Computed values

Compound	Functional	Charge on W in the first product from Hirshfeld population analysis [e]	r(Si–Cl) for the bond formed in the second product [Å]	BO_Mayer(Si–Cl) of the new bond in product 2	Hirshfeld charge at the Si center of the second product [e]
abstraction reaction WO$_{2}$Cl$_{2}$ + SiH$_{3}$ → WO$_{2}$Cl + SiH$_{3}$Cl in the gas phase	ωB97X-D3(BJ)	0.77	2.05	1.13	0.34